Formula & Symmetry & Case & Functional & Remark & Surface energy per unit area [J/m^2] \\
\hline
MgRhSi$_2$ & Cmcm, #63 & (010) surface plane, 13.4 Å thick layer & HSE12s & doubtful: it includes the strain energy of another functional's geometry & 1.26 \\